ordered Ba0.8Ca0.2Te in I4/mmm, #139 by BLYP (remark: doubtful: it includes the strain energy of another functional's geometry) → formation energy -1.85 eV/atom